Computed values

Crystal	Symmetry	Case	Method	Remark	Result
TaVC<sub>2</sub>	#10	-	PBE	-	density of states within about 0.4 eV of the Fermi energy 0.472 states/eV per atom
LaB<sub>12</sub>Pb	#123	-	PBE	-	density of states within about 0.4 eV of the Fermi energy 0.081 states/eV per atom
W4C3Si5	Cm	-	PBE	-	density of states within about 0.4 eV of the Fermi energy 0.288 states/eV per atom
Ga<sub>4</sub>Mn	#229	(001) biaxial strain, ε = -1.2%	PBEsol	doubtful	density of states within about 0.4 eV of the Fermi energy 0.376 states/eV per atom; E<sub>strain</sub> 3.228 meV atom⁻¹
PbSi<sub>2</sub>	#156	-	PBEsol+SOC	-	density of states within about 0.4 eV of the Fermi energy 0.195 states/eV per atom
Mg<sub>6</sub>As<sub>2</sub>BiSb	#39	-	PBEsol	-	density of states within about 0.4 eV of the Fermi energy 0.040 states/eV per atom
W<sub>5</sub>Ge<sub>3</sub>	#193	using the Ta<sub>5</sub>Ge<sub>3</sub> cell parameters	PBEsol	-	density of states within about 0.4 eV of the Fermi energy 0.767 states/eV per atom
TaNb2CN2	C2/m	at 12 GPa	r2SCAN	-	density of states within about 0.4 eV of the Fermi energy 0.394 states/eV per atom